{"formula": "Fe3GaN", "sg": "Pm-3m", "xc": "GGA-PBE", "remark": "doubtful", "volume [Å³ per atom]": 10.3}
{"formula": "SnSSe", "sg": "C2/m", "xc": "MACE-MPA-0+D3(BJ) (machine-learned potential)", "volume [Å³ per atom]": 23.8}
{"formula": "Mg4SnGeSi2N8", "sg": "P1", "xc": "GGA-PBEsol", "volume [Å³ per atom]": 11.7}
{"formula": "HgZnTe2", "sg": "P3m1", "xc": "GGA-PBE", "volume [Å³ per atom]": 33.4}